First-principles data

Q: What does r²SCAN give for orthorhombic La$_2$Pd$_3$Zn$_5$ [Ibam, #72]?
A: The permittivity at 633 nm (ε1) is -9.5 and the permittivity at 633 nm (ε2) is 14.

Task: estimate the r²SCAN result for TlAgHgF6 [P42nm].
Answer: permittivity at 633 nm (ε1) 3.3 and permittivity at 633 nm (ε2) 0.87

Task: estimate the r²SCAN result for Rh4AgZnGa2 [P4/mmm].
Answer: permittivity at 633 nm (ε1) -0.66 and permittivity at 633 nm (ε2) 18

Task: estimate the r²SCAN result for HfTi3In2C2 [P3m1].
Answer: permittivity at 633 nm (ε1) 6.4 and permittivity at 633 nm (ε2) 21

Q: What does r2SCAN+U give for orthorhombic CoO$_2$ [Pbcn, #60]?
A: The permittivity at 633 nm (ε1) is 5.0 and the permittivity at 633 nm (ε2) is 4.6.

Q: What does r²SCAN give for hexagonal ZrIr$_6$Si$_4$ [P$\bar{6}$m2, #187]?
A: The permittivity at 633 nm (ε1) is 13 and the permittivity at 633 nm (ε2) is 22.

Q: What does r²SCAN give for AuZn15 [P-6m2]?
A: The permittivity at 633 nm (ε1) is -23 and the permittivity at 633 nm (ε2) is 48.

Q: What does r²SCAN give for Ta5GaP2 [I4/mcm]?
A: The permittivity at 633 nm (ε1) is 0.98 and the permittivity at 633 nm (ε2) is 23.